When SrSiP2 (I-42d) is calculated with HSEsol, the calculated smallest direct band-gap energy Eg,dir is 1.75 eV, the mass density is 3.31 g/cm3 and the ΔE vs. competing phases is 16 meV per atom.
We ran HSE06 on a neutral O-site vacancy (V_O) in Y2Mn2O7 (Fd-3m) (O-rich limit) and found that its defect formation energy is 1.93 eV.
When TaMoO4 (P-1) is calculated with HSE06, the net magnetization is 0.00 μ_B/atom.
When the (011) surface of LuAg4Sc3S8 (Pm) is calculated with r2SCAN (remark: perhaps lowered by a distortion), the surface energy γ is 0.53 J/m^2.